Computed values

At the r²SCAN ΔSCF on r²SCAN+rVV10 geometries level, a surface Al atom (bonded to 9 Al, and to W of the adsorbate; level with the adsorbate-free surface's top heavy atom; Al-Al 2.78 to 2.86 Å, Al-adsorbate W 3.11 Å) beside reacted WF6 (split into F5W (on Al) and F (on Al)) on pristine Al(111) (surface coverage 0.91 nm⁻²) (remark: its lab check passed, but had no case like this; other products may be lower) shows a binding energy of the Al 2p3/2 photoemission line (zero at the Fermi level, calibrated using one measured line) of 72.50 eV, an Al 2p3/2 BE shift from the substrate signal of -0.15 eV, an initial-state Al 2p3/2 chemical shift referenced to the substrate signal of -0.08 eV and an Al 2p3/2 final-state shift vs. the substrate line of -0.07 eV.

At the r²SCAN ΔSCF on r²SCAN+rVV10 geometries level, a surface Al atom (bonded to 3 O, and to N of the adsorbate; 0.3 Å above the adsorbate-free surface's top heavy atom; one of 3 alike) beside intact adsorbed Zr(NEtMe)4 on bare α-Al2O3(0001) (coverage 0.73 per nm²) (remark: its lab check passed, but had no case like this; its calibration, in a metal, may not carry over) shows an Al 2p3/2 binding energy (referenced to the vacuum level of the adsorbate-free surface, calibrated to one measured line) of 77.99 eV.